Computed values

monoclinic Sc4CrCuC4 (Cm, monoclinic) was studied in r2SCAN, where its Cu–neighbour distance averaged over the 3 closest atoms equals 2.017 Å and its Cr–neighbour distance averaged over the 3 closest atoms equals 1.850 Å.

monoclinic K4CuAgSbBi (Cm, monoclinic) was studied in r2SCAN, where its Cu–neighbour distance averaged over the 3 closest atoms equals 2.701 Å and its Ag–neighbour distance averaged over the 3 closest atoms equals 2.820 Å.